Calculated properties

hexagonal NbS$_{2}$ (P6$_{3}$/mmc), 2D sheet, layer count 1 | LDA | density of states N(E) averaged over approximately E$_{F}$ ± 0.2 eV: 0.827 states/eV per atom
orthorhombic VOTe (Cmmm) | r2SCAN | density of states N(E) averaged over approximately E$_{F}$ ± 0.2 eV: 0.515 states/eV per atom | spin polarisation in the vicinity of the Fermi level: 58.28 % | largest atomic spin magnetic moment: 1.565 Bohr magnetons